{"formula": "amorphous oxide of In and Zn in the atomic ratio 1:1", "case": "Zn atom (bonded to 4 O; to 5 O without the defect; 2.64 Å from the defect) at an O vacancy holding one H (charge +1; as H on metal; the missing O was bonded to 1 In and 3 Zn; nearest metals Zn at 1.9 Å, In at 1.9 Å, Zn at 2.1 Å, Zn at 2.6 Å and Zn at 3.3 Å)", "xc": "LAK on r2SCAN geometries", "remark": "such values missed their lab check; a learned potential made the glass", "⁶⁷Zn quadrupole coupling C_Q (eQV_zz/h) [MHz]": 21.6}